DFT results

Cd substituting for In in InBN2 [P-4m2] (1 in 8) was studied in DFT-PBE, where its substitutional energy equals 0.80 eV.

Within DFT-PBE, Cu$_6$AsPS$_8$ [Pm] is found to have a P–neighbour distance averaged over the 4 closest atoms of 2.121 Å and an As–neighbour distance averaged over the 4 closest atoms of 2.280 Å.